r2SCAN+rVV10 predicts that YAuGeTe3 in Cmcm has a R(450 nm) of 49 %, a R(550 nm) of 46 %, a R(633 nm) of 47 % and a R(650 nm) of 47 %. r2SCAN predicts that Ca4RhCu3 in Pmm2 has a R(450 nm) of 49 %, a R(550 nm) of 58 %, a R(633 nm) of 57 % and a R(650 nm) of 57 %.